Computed values

Within TASK, an O vacancy in the near-interface region of crystalline monoclinic HfO2(001) on amorphous SiO2 (z = 1.5 Å into m-HfO2, with z = 0 at interface 1) (remark: one site in one model; the defect moves or rebonds away from this site; its rebonding leaves an atom further out short of a bond; the same calculation in HSE06 missed its lab check) is found to have a (+2/0) charge transition level above the VBM of monoclinic HfO2 of 3.53 eV and a (0/-2) charge transition level above the VBM of monoclinic HfO2 of 5.01 eV.